DFT results

| Formula | System | Theory | Remark | Isotropic Hf-177 hyperfine coupling constant of the atom with the largest spin density, charge state 0 [MHz] |
|---|---|---|---|---|
| interstitial H near the HfO2/GaN(0001) interface | in a-HfO2, 4.6 Å from interface 2 with the N face (000-1) of GaN, relaxed with 1 O bond(s) at charge +1 and 3 Hf bond(s) at charge -1 | HSE06 | one site in one model; the H stays a proton, with its electrons on the stack's own atoms; this method missed its lab check | 99.5 |